Computed values

Compound  Symmetry  Theory  avg. m_h* at the HSE06 level [m_0]  measured
In₃Se₄Tl  No. 97  HSE06 with spin-orbit coupling where it matters, averaged at 300 K, over all directions  0.45  -
8H-zinc monosulfide  -  HSE06 with spin-orbit coupling where it matters, averaged at 300 K, over all directions  1.16  ZnS (phase not stated): hole mass 0.57 m_e (weighted average)